rev-vdW-DF2 run on Cl adatom on Si-terminated PtSi(011) (b < a < c setting) with 3.8 CH₂CHCH₂ nm⁻² preadsorbed, 1.58 nm² of surface per periodic cell finished: shortest bond from adsorbate Cl to surface Si = 2.12 Å
rev-vdW-DF2 run on atomic Cl adsorbed on Ni/Si-terminated NiSi(111) precovered with 0.6 iPr-dad per nm², 1.54 nm² cell, iPr-dad: 1,4-diisopropyl-1,4-diazabutadiene finished: shortest bond from adsorbate Cl to surface Si = 2.12 Å
rev-vdW-DF2 run on atomic Cl adsorbed on Si-terminated NiSi₂(111) precovered with 8.7 Cl per nm², 1.15 nm² of surface per periodic cell (remark: the surface itself rearranges; the layer rearranges into a higher form than its reference, and a lower one may exist) finished: shortest bond from adsorbate Cl to surface Si = 2.07 Å
rev-vdW-DF2 run on SiHCl₂/RhSi(011) (MnP-type, b < a < c setting, Si-terminated) with 8.8 Cl/nm² preadsorbed, 1.58 nm² of surface per periodic cell (remark: the layer rearranges into a higher form than its reference, and a lower one may exist; an adsorbed state may be short-lived) finished: shortest bond from adsorbate Cl to surface Si = 2.23 Å, shortest bond from adsorbate Si to surface Rh = 2.32 Å, shortest bond from adsorbate H to surface Rh = 1.83 Å, longest Cl-Si bond length within the adsorbate = 2.35 Å, Si-H bond length within the adsorbate = 1.61 Å